| Crystal | System | Theory | Remark | Result |
|---|---|---|---|---|
| amorphous SiO₂ with 4.1 OH/nm² | reaction [C6H4N3]* + Ru(tmm)(CO)3 → [C6H4N3]Ru(tmm)(CO)2* + CO (Ru(tmm)(CO)3 = tricarbonyl(trimethylenemethane)ruthenium) at a full inhibitor layer of benzotriazole (bound by benzotriazole + OH* → C6H4N3* + H2O; 2.1 per nm²), less one molecule per cell,, 10 Pa gas pressure, 1.45 nm² cell | transition-state theory on HSE06-D3(BJ)//r²SCAN+rVV10 | not checked against measurements; a lower path may exist; an unconfirmed saddle; one patch of a glass that a learned potential made; the reference layer relaxed to a lower form; the slab has a lower form; with estimated vibrations | log10 of the net rate per site in s⁻¹ at 150 °C, ignoring competing reactions -18.1; log10 of the net rate per site in s⁻¹ at 250 °C, ignoring competing reactions -14.8; log10 of the net rate per site in s⁻¹ at 350 °C, ignoring competing reactions -12.5 |
| Ru (0001), bare | reaction C4H9S* → C4H8 + SH* at a full inhibitor layer of butanethiol (bound by BuSH → C4H9S* + ½ H2; 5.7 per nm²), cell footprint 1.57 nm² | transition-state theory on rev-vdW-DF2//r²SCAN+rVV10 | r2SCAN+rVV10 missed its lab check on layers' densities and losses; a lower path may exist; the loss may only thin the layer; the product isn't quite the equation's; with estimated vibrations | log10 of the net rate per site in s⁻¹ at 150 °C, ignoring competing reactions -5.3; log10 of the net rate per site in s⁻¹ at 250 °C, ignoring competing reactions -1.8; log10 of the net rate per site in s⁻¹ at 350 °C, ignoring competing reactions 0.6; log10 of the net rate per site in s⁻¹ at 450 °C, ignoring competing reactions 2.3 |
| W (110), bare | reaction W(CO)6 → W(CO)5* + CO*, 10 Pa gas pressure, 1.13 nm² cell | transition-state theory on rev-vdW-DF2//r²SCAN+rVV10 | this method missed its lab check on sticking probabilities; a lower path may exist; other bonds change too; the adsorbed molecule has a nearly broken bond | log10 of the net rate per site in s⁻¹ at 150 °C, ignoring competing reactions 4.1; log10 of the net rate per site in s⁻¹ at 250 °C, ignoring competing reactions 4.1; log10 of the net rate per site in s⁻¹ at 350 °C, ignoring competing reactions 3.9; log10 of the net rate per site in s⁻¹ at 450 °C, ignoring competing reactions 3.7 |
| amorphous Al2O3 with 7.2 OH per nm² | reaction O-H* + MoO2Cl2 → O-MoO2Cl* + HCl at a full inhibitor layer of dichlorodimethylsilane (bound by SiMe2Cl2 + H* → SiC2H6Cl* + HCl; 3.6 per nm²), 1.11 nm² cell, gas at 10 Pa | transition-state theory on r²SCAN+rVV10 | not checked against measurements; one patch of a glass that a learned potential made; the slab has a lower form; with estimated vibrations | log10 of the net rate per site in s⁻¹ at 250 °C, ignoring competing reactions -19.8; log10 of the net rate per site in s⁻¹ at 400 °C, ignoring competing reactions -15.4; log10 of the net rate per site in s⁻¹ at 550 °C, ignoring competing reactions -12.6 |